{"compound": "RbAgSrI4", "space_group": "P21/m", "method": "r2SCAN+rVV10", "volume [Å^3/atom]": 40.2}